Calculated properties

| Formula | Case | Theory | Remark | Charge state stable throughout the bandgap of 4H-SiC [e] |
|---|---|---|---|---|
| P-on-C substitutional center near the interface of SiO₂ with the polar basal planes of 4H-SiC | 4H-SiC(0001)/SiO₂, Si face, interface 1, 1.2 Å inside the SiC, site coordination 4 Si | r2SCAN meta-GGA | one site in one model; shallow levels aren't counted | 1 |